Computed values

| compound | space group | case | theory | remark | result |
|---|---|---|---|---|---|
| gas-phase reaction SnF4(NH3)⁻ → SnF4⁻ + NH3 | - | - | ωB97M-V//ωB97X-D3(BJ) | not checked against measurements | dissociation energy at 0 K 0.19 eV |
| Al3Ti | I4/mmm | free-standing 0.65 nm diameter [100] nanowire, D022 structure, 8 atoms per repeat, as Al6Ti2, 300 K, current along the wire | PBEsol on rescaled r²SCAN geometries | not checked against measurements | ballistic conductance (Fermi level shifted by -0.2 eV) 2.84 G₀; ballistic conductance (Fermi level shifted by -0.1 eV) 2.79 G₀; ballistic conductance (Fermi level shifted by +0.1 eV) 2.49 G₀; ballistic conductance (Fermi level shifted by +0.2 eV) 2.71 G₀ |
| gaseous VO(NH2)3⁻ | - | doublet, anion of: triamidooxovanadium | ωB97X-D3(BJ) | - | Hirshfeld charge on the V atom 0.34 e; Hirshfeld charge on the O atom -0.48 e; least positive Hirshfeld charge on one amido ligand -0.30 e; most positive Hirshfeld charge on one amido ligand -0.26 e; Hirshfeld spin population on the V atom 0.96; Hirshfeld spin population on the O atom -0.04 |
| amorphous HfO2 with 6.7 OH/nm² | - | reaction [C2H3O2]* + Hf(OtBu)4 → OtBu* + [C2H3O2]Hf(OtBu)3* (Hf(OtBu)4 = tetrakis(tert-butoxo)hafnium) at a full inhibitor layer of acetic acid (bound by AcOH + OH* → C2H3O2* + H2O; 6.7 per nm²), less one molecule per cell,, simulation cell cross-section 1.19 nm² | rev-vdW-DF2//r²SCAN+rVV10 | not checked against measurements; one patch of a glass that a learned potential made; other bonds change too | reaction energy (from the separated reactants to the adsorbed products) -0.29 eV |
| wurtzite AlN alloyed with Ga and Gd at 12.5% and 12.5% of the cation sites, respectively | - | cell and ions relaxed to zero stress, one Al36Ga6Gd6N48 SQS cell, single ferroelectric domain | DFT-LDA | not checked against measurements | piezoelectric constant e33 1.64 C/m²; piezoelectric constant e31 -0.66 C/m²; piezoelectric constant e15 -0.44 C/m²; piezoelectric constant e31,f of a clamped film -1.32 C/m² |
| amorphous ternary oxide containing gallium and zinc in a mole ratio of 5 to 1 | - | O atom (neighbours Ga at 1.84 Å (which has 3 O), Ga at 1.85 Å (4 O), Zn at 2.05 Å (5 O); 3.24 Å from the defect) at an O vacancy (charge +1; the missing O was bonded to 2 Ga and 1 Zn; nearest metals Ga at 1.8 Å, Zn at 2.0 Å, Ga at 2.7 Å, Ga at 3.2 Å and Ga at 3.7 Å) | r2SCAN meta-GGA | a learned potential made the glass; this form is never the stable one in HSE06 | net s spin on the atom (in its PAW sphere) 0.004 electrons; net p spin on the atom (in its PAW sphere) 0.043 electrons |
| hydroxylated monoclinic ZrO2 (-111) surface with a bridging OH density of 4.5 nm⁻² | - | H2 adsorbed on a full inhibitor layer of 3-hexyne (bound by hexyne + H* → C6H11*; 3.0 per nm²), simulation cell cross-section 1.33 nm² | ωB97M-V//r²SCAN+rVV10 | r2SCAN+rVV10 missed its lab check on layers' densities and losses | molecular adsorption energy (negative if bound) -0.09 eV |
| AsTa | I4_1md | free-standing 0.59 nm thick (001) film, asymmetric slab of 4 atomic layers, Ta-terminated top surface | RPBE on rescaled r²SCAN geometries | this method missed its lab check on elements' work functions | work function (mean of the top and bottom faces) 4.24 eV |
| Ni2SnZr | Fm-3m | r2SCAN-relaxed structure | HSE06 hybrid DFT | - | ballistic conductance per area (across the (001) plane) 0.457 ×10¹⁵ S/m²; ballistic conductance per area (across the (110) plane) 0.475 ×10¹⁵ S/m²; ballistic conductance per area (across the (111) plane) 0.492 ×10¹⁵ S/m² |
| the reaction IrCp(CO)2(g) + 12 H2O(g) → Ir(s) + 7 CO2(g) + 29/2 H2(g) | - | - | CCSD(T) with measured sublimation enthalpies | - | reaction enthalpy at 298 K 3.81 eV |
| OSG (SiCOH) with two methyl groups per three Si atoms (modeled as Si27C18O45H54) | - | reaction Si-O + H2S → Si-SH + H-O of one molecule with one Si-O bond, avg. over 3 typical bond sites | r²SCAN on r²SCAN+rVV10 geometries | the same calculation in r2SCAN+rVV10 missed its lab check on reaction energies; the glass is a bond-switching model | reaction energy (from the free gas and the empty glass, negative if favourable) 1.08 eV |
| B2La5N6 | C2/m | r2SCAN-optimized geometry with lattice parameters b < c < a | LAK + Boltzmann transport with a constant mean free path | the same calculation in r2SCAN missed its lab check; so anisotropic that a polycrystal's value can lie far from the mean | apparent carrier density from the size of the mean Hall coefficient at 295 K 0.247 ×10²² cm⁻³; Hall mobility at 295 K per nm of mean free path 3.65 cm²/(V s) |
| adsorbed CHCHCHCHCC on Cu(111) | - | - | rev-vdW-DF2 | this method missed its lab check | formation energy (against CH4(g) and H2(g)) 9.09 eV |
| otherwise H-terminated Si(110) | - | reaction Ge2H6(g) → GeH3* + GeH3* (dissociative adsorption) at two bonded surface atoms (bare Si and bare Si), periodic surface cell, 1.25 nm² | HSE06-D3(BJ)//r²SCAN+rVV10 | r2SCAN+rVV10 missed its lab check on barriers; other bonds change too; the product isn't quite the equation's | reverse barrier 1.13 eV |
| InN | - | In-site Ce (Ce_In) | DD-RSH-CAM | - | distance from the Ce atom to its nearest neighbour, N (charge +1) 2.19 Å; displacement of the Ce atom from the lattice site (charge +1) 0.05 Å |
| (101) face of alpha-cristobalite SiO2 carrying 4.9 hydroxyls per square nanometre as single silanols | - | Cl atom (in Cl3HHfLaO2; bonded to Hf; one of 2 alike) of the adsorbed product of the step La-O-H* + HfCl4 → La-O-HfCl3* + HCl (earlier: LaCp3 binds at O-H and loses Cp as CpH, then H2O replaces the grafted group's Cp with OH, releasing CpH (twice)), adsorption density 0.61 nm⁻² | r²SCAN ΔSCF on r²SCAN+rVV10 geometries | not checked against measurements; the product may have lower forms | core-level Cl 2p3/2 binding-energy shift (relative to Cl bonded to Hf in gaseous HfCl4) -1.59 eV; initial-state part of the Cl 2p3/2 shift (relative to Cl bonded to Hf in gaseous HfCl4) -1.01 eV; final-state (screening) part of the Cl 2p3/2 shift (relative to Cl bonded to Hf in gaseous HfCl4) -0.58 eV |